Within r2SCAN, a neutral Se vacancy (VSe) (next to 3 Ca and 3 La) in Ca3La5Se8 [R-3m, rhombohedral] (32-site supercell) is found to have a mean radial displacement of the defect's first coordination shell (positive outward) of -0.036 Å and a maximum change in position of a host atom of 0.068 Å.